[DFT (r2SCAN)] CaMg₅As₄ in P-3m1, under biaxial strain of -3% in the (10-10) plane: volume = 21.4 Å3/atom
[CHGNet 0.3.0 (machine-learned potential)] Ba₂RuZnO₆ in Fm-3m, under uniaxial strain of -1% in the [111] direction (remark: not the ground state): lowest optical-branch frequency at the BZ center (negative for an imaginary mode) = -72.77 1/cm
[DFT-PBEsol] SrMgZn₂Ga in Imm2 (remark: without LO-TO splitting): top zone-centre optical mode = 248 1/cm
[DFT-PBEsol] Nb₂CrMn in Fm-3m, lattice fixed to that of Nb₂CrRu (remark: doubtful): Fermi velocity averaged over the Fermi surface = 3.835 10⁵ m/s
[DFT (LDA)] IrCu₂ in P-62m (remark: doubtful: it includes the strain energy of another functional's geometry): E_form = 0.27 eV atom⁻¹
[DFT-PBEsol] Li₂AgIrCl₆ in P-3m1: harmonic average of the effective mass of holes over crystal directions = 1.953 m_0
[hybrid DFT (HSE06)] Zr₂CO in Pmma: calculated band gap = 0.00 eV
[optB88-vdW+SOC] TiCo₄Al₃ in I4/mmm: net magnetization = 0.11 μB per atom
[HSE12] europium dicarbide (EuC₂) in I4/mmm, under biaxial strain of +3% in the (001) plane: lowest optical-branch frequency at the BZ center (negative for an imaginary mode) = 140.3 1/cm
[DFT-PBEsol] Pd₄AuSn in C2/m, under uniaxial strain of +1.5% in the [001] direction, other dimensions fixed: lowest optical-branch frequency at the BZ center (negative for an imaginary mode) = 96.52 1/cm
[DFT-PBEsol] Zn₄InGaO₇ in P6₃/mmc, under biaxial strain of -2.4% in the (0001) plane (remark: without LO-TO splitting): top zone-centre optical mode = 651 1/cm
[MACE-MPA-0 (machine-learned potential)] SnGe₃ in R-3m: E_form = 0.04 eV atom⁻¹